PET-OMat-S (machine-learned potential) gives tetragonal Mo8W (I4/mmm, tetragonal) a second-order elastic constant C44 of 98.84 GPa, a Hill-averaged Poisson ratio of 0.302, an aggregate compressional wave velocity VP of 6.045 km s⁻¹, a transverse wave speed cT in a polycrystalline solid of 3.217 km s⁻¹ and an elastic Debye temperature θD of 426.2 K.
PET-OMat-S (machine-learned potential) predicts that tetragonal Al4CoLa2Ru3 (P-4m2, tetragonal) (using the La2Ru3CoGa4 cell parameters) has a second-order elastic constant C44 of 20.15 GPa, a Hill-averaged Poisson ratio of 0.367, an aggregate compressional wave velocity VP of 4.566 km s⁻¹, a transverse wave speed cT in a polycrystalline solid of 2.094 km s⁻¹ and an elastic Debye temperature θD of 263.9 K.
SevenNet-0 (machine-learned potential) predicts that trigonal Be4CdS5 (P3m1, trigonal) has a second-order elastic constant C44 of 26.02 GPa, a Hill-averaged Poisson ratio of 0.300, an aggregate compressional wave velocity VP of 6.243 km s⁻¹, a transverse wave speed cT in a polycrystalline solid of 3.336 km s⁻¹ and an elastic Debye temperature θD of 436.9 K.
MACE-MPA-0 (machine-learned potential) gives trigonal Li2O2Sr (P-3m1, trigonal) a second-order elastic constant C44 of 51.79 GPa, a Hill-averaged Poisson ratio of 0.245, an aggregate compressional wave velocity VP of 6.078 km s⁻¹, a transverse wave speed cT in a polycrystalline solid of 3.531 km s⁻¹ and an elastic Debye temperature θD of 505.1 K.
PET-OMat-S (machine-learned potential) gives hexagonal Sc6Te2Zn (P-62m, hexagonal) a second-order elastic constant C44 of 51.78 GPa, a Hill-averaged Poisson ratio of 0.281, an aggregate compressional wave velocity VP of 4.921 km s⁻¹, a transverse wave speed cT in a polycrystalline solid of 2.714 km s⁻¹ and an elastic Debye temperature θD of 318.6 K.
PET-OMAD-S (machine-learned potential) predicts that Sr2PtAuAl12 (I4/mmm) has a second-order elastic constant C44 of 44.80 GPa, a Hill-averaged Poisson ratio of 0.272, an aggregate compressional wave velocity VP of 5.104 km s⁻¹, a transverse wave speed cT in a polycrystalline solid of 2.855 km s⁻¹ and an elastic Debye temperature θD of 348.5 K.
MACE-MPA-0 (machine-learned potential) predicts that tetragonal CrPt5 (P4/mmm, tetragonal) has a second-order elastic constant C44 of 74.60 GPa, a Hill-averaged Poisson ratio of 0.363, an aggregate compressional wave velocity VP of 4.169 km s⁻¹, a transverse wave speed cT in a polycrystalline solid of 1.933 km s⁻¹ and an elastic Debye temperature θD of 262.0 K.
PET-OMat-S (machine-learned potential) predicts that hexagonal Co4CuPd (P-6, hexagonal) has a second-order elastic constant C44 of 63.37 GPa, a Hill-averaged Poisson ratio of 0.323, an aggregate compressional wave velocity VP of 5.402 km s⁻¹, a transverse wave speed cT in a polycrystalline solid of 2.763 km s⁻¹ and an elastic Debye temperature θD of 404.5 K.
MACE-MPA-0 (machine-learned potential) gives rhombohedral GaIn6P2Sb5 (R3m, rhombohedral) a second-order elastic constant C44 of 15.66 GPa, a Hill-averaged Poisson ratio of 0.318, a Vickers hardness HV from an empirical formula of 2.815 GPa, an aggregate compressional wave velocity VP of 3.657 km s⁻¹, a transverse wave speed cT in a polycrystalline solid of 1.889 km s⁻¹ and an elastic Debye temperature θD of 197.4 K.
PET-OMat-S (machine-learned potential) predicts that Os4Rh5 (I4/mmm) (on the lattice of Os4Pt5) has a second-order elastic constant C44 of 171.9 GPa, a Hill-averaged Poisson ratio of 0.248, an aggregate compressional wave velocity VP of 5.096 km s⁻¹, a transverse wave speed cT in a polycrystalline solid of 2.951 km s⁻¹ and an elastic Debye temperature θD of 394.7 K.
PET-OMat-S (machine-learned potential) gives tetragonal Co8Ge (I4/mmm, tetragonal) a second-order elastic constant C44 of 114.8 GPa, a Hill-averaged Poisson ratio of 0.283, an aggregate compressional wave velocity VP of 5.535 km s⁻¹, a transverse wave speed cT in a polycrystalline solid of 3.045 km s⁻¹ and an elastic Debye temperature θD of 452.9 K.
PET-OMAD-S (machine-learned potential) predicts that SrBa3Au4 (P3m1) has a second-order elastic constant C44 of 2.38 GPa, a Hill-averaged Poisson ratio of 0.377, an aggregate compressional wave velocity VP of 2.086 km s⁻¹, a transverse wave speed cT in a polycrystalline solid of 0.928 km s⁻¹ and an elastic Debye temperature θD of 92.98 K.